DFT results

a-Ga-Zn-O (cation ratio Ga:Zn = 2:1), Ga atom (neighbours O at 1.82, 1.83, 1.86 and 1.93 Å; nearest metal Ga at 3.03 Å; 4.93 Å from the defect) at an O vacancy (charge +1; the missing O was bonded to 2 Ga and 1 Zn; nearest metals Ga at 1.9 Å, Zn at 2.0 Å, Ga at 2.2 Å, Ga at 3.2 Å and Ga at 3.5 Å) by DFT (r2SCAN) (remark: a learned potential made the glass; this form is never the stable one in HSE06) -> l = 0 component of the spin population in the atom's PAW augmentation sphere 0.003 electrons, p-projected spin density integrated over the atomic PAW sphere 0.002 electrons, d component of the site-projected spin magnetisation (PAW sphere) 0.001 electrons
monoclinic hafnium oxide (P2$_{1}$/c, monoclinic), (N$_{\mathrm{i}}$ + H$_{\mathrm{i}}$) complex, charge +2, C1 symmetry, local vibrational mode: the highest of 4, mainly a stretch of N-H by DFT (r2SCAN) (remark: the structure may be metastable in r2SCAN) -> harmonic vibrational frequency 3244 cm⁻¹, harmonic vibrational frequency of the deuterated defect (H → D) 2376 cm⁻¹, harmonic wavenumber after ¹⁴N → ¹⁵N isotopic substitution at the defect N atom 3237 cm⁻¹
SiH$_{2}$OH* fragmentation step giving SiH$_{2}$* + OH* on an Ru(10$\bar{1}$1) slab by RPBE//rev-vdW-DF2 (remark: the barrier may be far too high, as the path may not begin at the reactant's lowest pose; no saddle, as the path falls straight to the products) -> E$_{a}$ along the proposed path (from the adsorbed reactant) 1.14 eV
amorphous 2:1:3 indium-gallium-zinc oxide, In atom (neighbours O at 2.07, 2.10, 2.15 and 2.25 Å; nearest metal Zn at 2.95 Å; 1.9 Å from the defect) with the most spin in its sphere at an O vacancy (charge +1; the missing O was bonded to 2 In, 1 Ga and 1 Zn; nearest metals In at 1.9 Å, Zn at 2.2 Å, Ga at 2.3 Å, In at 2.8 Å and Zn at 3.7 Å) by DFT (r2SCAN) (remark: a learned potential made the glass; this form is never the stable one in HSE06) -> l = 0 component of the spin population in the atom's PAW augmentation sphere 0.085 electrons, p-projected spin density integrated over the atomic PAW sphere 0.079 electrons, d component of the site-projected spin magnetisation (PAW sphere) 0.006 electrons
free pair of neutral tungsten and bismuth atoms, zero of energy at infinitely separated atoms, lowest electronic state obtained by scalar-relativistic MP2 (remark: not checked against measurements; lacks spin-orbit coupling, which matters here; less sure, as one determinant describes the pair poorly) -> energy relative to the separated atoms at R = 1.5 Å 43.98 eV
gas-phase reaction AlMe2(SiCl3) → AlMe2 + SiCl3 by ωB97M-V//PBE0-D3(BJ) (remark: not checked against measurements) -> bond dissociation enthalpy, ΔH_298 316.7 kJ/mol, reaction Gibbs energy, Δ$_{r}$G, at T = 298 K and p = 1 bar 272 kJ/mol, reaction Gibbs energy, Δ$_{r}$G, at T = 500 K and p = 1 bar 239 kJ/mol, reaction Gibbs energy, Δ$_{r}$G, at T = 700 K and p = 1 bar 206 kJ/mol
α-alumina, Sb$_{\mathrm{Al}}$, charge -2, atom: Sb with 3 O at 2.10 Å, part of the defect by DFT (r2SCAN) -> ground-state partial charge on antimony from Bader analysis 0.75 e
clean Si(001)-2×1, with one Ge atom just under the site, reaction SiH2Cl2(g) → SiHCl2* + H* (dissociative adsorption) at the two atoms of one dimer (bare Si and bare Si), 2.36 nm² cell by transition-state theory on r²SCAN+rVV10 (remark: this method missed its lab check on barriers) -> log k (base 10, s⁻¹) referenced to the adsorbed state, T = 800 °C 10.9, log k (base 10, s⁻¹) referenced to the adsorbed state, T = 1000 °C 11.0
elementary step CH$_{3}$C* + * → CH$_{3}$* + C* on Ni(111) by harmonic transition-state theory on optB88-vdW//rev-vdW-DF2 (remark: the same calculation in rev-vdW-DF2 missed its lab check on barriers) -> log10 of the forward rate constant in s⁻¹ at 200 °C -7.2, log10 of the forward rate constant in s⁻¹ at 300 °C -3.7, log10 of the forward rate constant in s⁻¹ at 400 °C -1.1, log10 of the reverse rate constant in s⁻¹ at 300 °C, per site at unit coverages 5.5
gas-phase dissociative ionization e⁻ + ZrF3(NMe2) → ZrF2(NMe2) + F⁺ + 2 e⁻ by ωB97M-V//ωB97X-D3(BJ) (remark: not checked against measurements) -> thermodynamic threshold energy at 0 K 24.09 eV
diamond-structure Ge (Fd-3m) in which B replaces 0.781% of the atoms (N_B = 3.4×10²⁰ cm⁻³), host at its undoped r2SCAN lattice constants, with an ordered array of neutral impurities by DFT (r2SCAN) (remark: not checked against measurements) -> computed bandgap variation arising from impurity-induced lattice strain alone 0.025 eV
CCCC* → CCC* + C* step on the Al-terminated (001) facet of θ-CuAl$_{2}$ by harmonic transition-state theory on RPBE//rev-vdW-DF2 (remark: a much lower path may exist) -> log10 of the forward rate constant in s⁻¹ at 200 °C -3.0, log10 of the forward rate constant in s⁻¹ at 300 °C -0.2, log10 of the forward rate constant in s⁻¹ at 400 °C 1.8